Calculated properties

r2SCAN meta-GGA run on ScHfNO2 (Imma, orthorhombic), under an applied pressure of 2.5 GPa finished: hole effective mass (harmonic mean over directions) = 0.395 m_e
r²SCAN+D3(BJ)-ATM run on Cs2CaZn2S4 (C2/m), +2% uniaxial strain along [010] finished: hole effective mass (harmonic mean over directions) = 0.972 m_e, strain energy per atom = 1.964 meV atom⁻¹, uniaxial stress (+ tensile, − compressive) = 1.184 GPa